formula; symmetry; system; theory; lowest optical phonon at the zone centre (negative if imaginary) [cm⁻¹]
h-TiAl2; -; under uniaxial strain of -1% in the [010] direction; EAM (force field); 205.5
CsCl-type ruthenium monoaluminide; -; under uniaxial strain of -4.5% in the [001] direction; DFT (PBEsol); 322.6
Al6N5P; P3m1; -; PET-OMAD-S (machine-learned potential); 88.40
Sb2SeTe2; -; sheet, -0.5% biaxial strain in its plane; PET-OMat-S (machine-learned potential); 47.04
Mg2STe; P3m1; -; PET-MAD-S 1.6+D3(BJ) (machine-learned potential); 68.59
zinc-blende AlP; F-43m; +1.2% biaxial strain in the (110) plane; GFN1-xTB (tight binding); 352.2
InAlSb2; R3m; +6.75% shear strain between [1-100] and [0001]; PBEsol+D3; 35.54
GeSi3; Fmm2; -; GFN1-xTB (tight binding); 101.1